First-principles data

- SnCdK2Cl6 [R3]: r2SCAN+rVV10 electrons per atom (filled shells, K 3p) 6.0, band centre from the valence band top (filled shells, K 3p) -12.77 eV, electrons per atom (filled shells, Cd 4d) 10, band centre from the valence band top (filled shells, Cd 4d) -7.85 eV, electrons per atom (filled shells, Sn 5s) 1.9, band centre from the valence band top (filled shells, Sn 5s) -4.55 eV
- SnAgP2Se6 [C2]: r2SCAN+rVV10 electrons per atom (filled shells, Ag 4d) 9.9, band centre from the Fermi level (filled shells, Ag 4d) -3.67 eV, electrons per atom (filled shells, Sn 5s) 1.7, band centre from the Fermi level (filled shells, Sn 5s) -6.50 eV, electrons per atom (filled shells, Sn 5p) 1.9, electrons per atom (filled shells, P 3p) 3.0
- SrIr2Zn [R-3m]: DFT (r2SCAN) electrons per atom (filled shells, Ir 5d) 8.3, band centre from the Fermi level (filled shells, Ir 5d) -2.80 eV, electrons per atom (filled shells, Zn 3d) 9.9, band centre from the Fermi level (filled shells, Zn 3d) -7.37 eV
- C25H27N3O4 [P1]: r2SCAN+rVV10 electrons per atom (filled shells, C 2p) 2.8, band centre from the valence band top (filled shells, C 2p) -4.39 eV, electrons per atom (filled shells, H 1s) 0.7, band centre from the valence band top (filled shells, H 1s) -5.20 eV, electrons per atom (filled shells, O 2p) 4.5, band centre from the valence band top (filled shells, O 2p) -3.39 eV
- Fe3MnMo2 [P63/mmc]: DFT (r2SCAN) electrons per atom (filled shells, Mo 4d) 5.4, band centre from the Fermi level (filled shells, Mo 4d) -2.40 eV, electrons per atom (filled shells, Mn 3d) 5.7, band centre from the Fermi level (filled shells, Mn 3d) -2.75 eV, electrons per atom (filled shells, Fe 3d) 6.7, band centre from the Fermi level (filled shells, Fe 3d) -2.84 eV
- PuMnTlBr6 [P-31c]: r2SCAN+U electrons per atom (filled shells, Pu 5f) 5.2, band centre from the valence band top (filled shells, Pu 5f) -0.57 eV, electrons per atom (filled shells, Br 4p) 5.4, band centre from the valence band top (filled shells, Br 4p) -2.04 eV
- CaLa [P-3m1]: DFT (r2SCAN) electrons per atom (filled shells, La 5d) 2.4, band centre from the Fermi level (filled shells, La 5d) -0.89 eV, electrons per atom (filled shells, La 4f) 0.1, band centre from the Fermi level (filled shells, La 4f) -0.67 eV
- PtSc [Pnma]: DFT (r2SCAN) electrons per atom (filled shells, Sc 3d) 1.8, band centre from the Fermi level (filled shells, Sc 3d) -2.63 eV, electrons per atom (filled shells, Pt 5d) 9.0, band centre from the Fermi level (filled shells, Pt 5d) -3.65 eV
- NbZrLaN3 [P21/m]: DFT (r2SCAN) electrons per atom (filled shells, La 5d) 1.6, band centre from the Fermi level (filled shells, La 5d) -3.39 eV, electrons per atom (filled shells, La 4f) 0.3, band centre from the Fermi level (filled shells, La 4f) -2.47 eV, electrons per atom (filled shells, Zr 4d) 2.3, band centre from the Fermi level (filled shells, Zr 4d) -3.52 eV
- LaFeAl3 [Pm-3m]: DFT (r2SCAN) electrons per atom (filled shells, Al 3p) 1.9, band centre from the Fermi level (filled shells, Al 3p) -2.99 eV
- LaAgOS (lanthanum silver oxysulfide) [P4bm]: DFT (r2SCAN) electrons per atom (filled shells, O 2p) 4.7, band centre from the valence band top (filled shells, O 2p) -2.56 eV, electrons per atom (filled shells, S 3p) 4.9, band centre from the valence band top (filled shells, S 3p) -2.22 eV
- TmTl2F5 [Immm]: DFT (r2SCAN) electrons per atom (filled shells, Tl 6s) 1.8, band centre from the valence band top (filled shells, Tl 6s) -2.08 eV, electrons per atom (filled shells, Tl 6p) 0.4, band centre from the valence band top (filled shells, Tl 6p) -2.89 eV, electrons per atom (filled shells, Tm 5d) 1.0, band centre from the valence band top (filled shells, Tm 5d) -3.70 eV
- Y2TeO6 [P212121]: DFT (r2SCAN) electrons per atom (filled shells, Y 4d) 1.1, band centre from the valence band top (filled shells, Y 4d) -2.38 eV, electrons per atom (filled shells, Te 5s) 0.7, band centre from the valence band top (filled shells, Te 5s) -8.63 eV, electrons per atom (filled shells, Te 5p) 1.2, band centre from the valence band top (filled shells, Te 5p) -4.84 eV
- Sr3BaP2Br2 [Cm]: r2SCAN+rVV10 electrons per atom (filled shells, Ba 5p) 6.0, band centre from the valence band top (filled shells, Ba 5p) -12.67 eV, electrons per atom (filled shells, P 3p) 5.0, band centre from the valence band top (filled shells, P 3p) -0.47 eV, electrons per atom (filled shells, Br 4p) 5.8, band centre from the valence band top (filled shells, Br 4p) -4.28 eV
- Ba3Ge2Bi [Pmc21]: DFT (r2SCAN) electrons per atom (filled shells, Ba 5p) 6.0, band centre from the Fermi level (filled shells, Ba 5p) -13.97 eV, electrons per atom (filled shells, Ge 4s) 1.6, band centre from the Fermi level (filled shells, Ge 4s) -7.85 eV, electrons per atom (filled shells, Ge 4p) 3.5, electrons per atom (filled shells, Bi 6s) 1.9
- AgBa3 [P4/mmm]: DFT (r2SCAN) electrons per atom (filled shells, Ba 5p) 6.0, band centre from the Fermi level (filled shells, Ba 5p) -14.62 eV, electrons per atom (filled shells, Ag 4d) 9.9, band centre from the Fermi level (filled shells, Ag 4d) -4.79 eV
- Pd2HfLa [P4/mmm]: DFT (r2SCAN) electrons per atom (filled shells, Pd 4d) 9.2, band centre from the Fermi level (filled shells, Pd 4d) -3.64 eV
- BiGaIn [P21/m]: r2SCAN+rVV10 electrons per atom (filled shells, In 5s) 1.4, band centre from the Fermi level (filled shells, In 5s) -4.82 eV, electrons per atom (filled shells, In 5p) 1.6, electrons per atom (filled shells, Ga 4s) 1.4, band centre from the Fermi level (filled shells, Ga 4s) -5.63 eV, electrons per atom (filled shells, Ga 4p) 1.9
- PdIr3 [I4/mmm]: DFT (r2SCAN) electrons per atom (filled shells, Ir 5d) 7.8, band centre from the Fermi level (filled shells, Ir 5d) -3.57 eV, electrons per atom (filled shells, Pd 4d) 9.1, band centre from the Fermi level (filled shells, Pd 4d) -3.94 eV
- Zn4Sr2Ge3Si [P-4m2]: DFT (r2SCAN) electrons per atom (filled shells, Si 3p) 3.4, band centre from the Fermi level (filled shells, Si 3p) -3.17 eV
- Pd6Zn3In [P21/m]: DFT (r2SCAN) electrons per atom (filled shells, In 5p) 2.1, band centre from the Fermi level (filled shells, In 5p) -3.78 eV
- Al3FeY2 [P63/mmc]: DFT (r2SCAN) electrons per atom (filled shells, Y 4d) 2.2, band centre from the Fermi level (filled shells, Y 4d) -1.98 eV, electrons per atom (filled shells, Fe 3d) 6.6, band centre from the Fermi level (filled shells, Fe 3d) -2.61 eV, electrons per atom (filled shells, Al 3p) 2.4, band centre from the Fermi level (filled shells, Al 3p) -2.84 eV
- UInTl2Te4 [P2/m]: r2SCAN+rVV10 electrons per atom (filled shells, U 6d) 2.2, electrons per atom (filled shells, U 5f) 3.1, band centre from the Fermi level (filled shells, U 5f) -0.57 eV, electrons per atom (filled shells, Te 5s) 1.7, band centre from the Fermi level (filled shells, Te 5s) -11.12 eV, electrons per atom (filled shells, Te 5p) 4.3
- BiZrHfSb [P-6m2]: r2SCAN+rVV10 electrons per atom (filled shells, Hf 5d) 3.1, band centre from the Fermi level (filled shells, Hf 5d) -2.77 eV, electrons per atom (filled shells, Zr 4d) 3.2, band centre from the Fermi level (filled shells, Zr 4d) -2.44 eV, electrons per atom (filled shells, Bi 6s) 1.6, band centre from the Fermi level (filled shells, Bi 6s) -11.54 eV
- MnTlLi2Cl6 [P-1]: r2SCAN+U+rVV10 electrons per atom (filled shells, Tl 6s) 1.9, band centre from the valence band top (filled shells, Tl 6s) -3.40 eV, electrons per atom (filled shells, Tl 6p) 0.7, electrons per atom (filled shells, Mn 3d) 5.1, band centre from the valence band top (filled shells, Mn 3d) -4.16 eV, electrons per atom (filled shells, Cl 3p) 5.6
- Rb3Y2CrSe6 [C2/m]: r2SCAN+rVV10 electrons per atom (filled shells, Rb 4p) 6.0, band centre from the valence band top (filled shells, Rb 4p) -10.87 eV, electrons per atom (filled shells, Y 4d) 1.7, electrons per atom (filled shells, Cr 3d) 4.6, band centre from the valence band top (filled shells, Cr 3d) -1.76 eV, electrons per atom (filled shells, Se 4p) 4.9
- In11Ni4Mg9 [Cmmm]: DFT (r2SCAN) electrons per atom (filled shells, Ni 3d) 9.0, band centre from the Fermi level (filled shells, Ni 3d) -1.89 eV, electrons per atom (filled shells, In 5s) 1.4, band centre from the Fermi level (filled shells, In 5s) -5.86 eV, electrons per atom (filled shells, In 5p) 2.7, band centre from the Fermi level (filled shells, In 5p) -3.36 eV
- VSnSr2O6 [P21/c]: r2SCAN+U electrons per atom (filled shells, Sn 5s) 0.6, band centre from the valence band top (filled shells, Sn 5s) -7.90 eV, electrons per atom (filled shells, Sn 5p) 0.9, band centre from the valence band top (filled shells, Sn 5p) -5.26 eV, electrons per atom (filled shells, V 3d) 2.9, band centre from the valence band top (filled shells, V 3d) -3.62 eV
- Na2LiTlBr4 [Cmcm]: r2SCAN+rVV10 electrons per atom (filled shells, Tl 6s) 1.9, band centre from the valence band top (filled shells, Tl 6s) -3.17 eV, electrons per atom (filled shells, Tl 6p) 0.8, electrons per atom (filled shells, Br 4p) 5.6, band centre from the valence band top (filled shells, Br 4p) -1.25 eV
- USb2O6 [C2/m]: r2SCAN+rVV10 electrons per atom (filled shells, U 6d) 1.6, band centre from the valence band top (filled shells, U 6d) -4.31 eV, electrons per atom (filled shells, U 5f) 2.5, band centre from the valence band top (filled shells, U 5f) -2.72 eV, electrons per atom (filled shells, Sb 5s) 1.5, band centre from the valence band top (filled shells, Sb 5s) -6.32 eV
- kurnakovite (MgB3O3(OH)5·5H2O): r2SCAN+rVV10 electrons per atom (filled shells, H 1s) 0.4, band centre from the valence band top (filled shells, H 1s) -6.58 eV, electrons per atom (filled shells, B 2p) 1.1, band centre from the valence band top (filled shells, B 2p) -5.26 eV, electrons per atom (filled shells, O 2p) 5.0, band centre from the valence band top (filled shells, O 2p) -3.39 eV
- TaNpO4 [P2/c]: r2SCAN+U electrons per atom (filled shells, O 2p) 4.8, band centre from the valence band top (filled shells, O 2p) -5.00 eV